DFT results

Within hybrid DFT (HSE06), an O vacancy near the interface of Al2O3 on Ge(001) (1.4 Å into the amorphous Al2O3 from interface 1, the upper (001) face of Ge against Al2O3, at a site bonded to 1 Al + 1 Ge, Fermi level at the VBM of Ge, against O2 molecules) (remark: one site in one model; includes a wider rearrangement of the stack; not converged with the cell's size; a lower structure may be missing; not checked against measurements) is found to have a formation energy for a defect charge of +2 of 2.30 eV.